Computed values

Calculations on ordered Hf0.25Ti0.75O2 (Cmmm, orthorhombic) (+3% biaxial strain parallel to (100), zero out-of-plane strain) with optB88-vdW yield a computed bandgap of 1.8 eV. Calculations on CuGaOSe (P3m1) with DFT (PBE) yield a computed bandgap of 0.0 eV.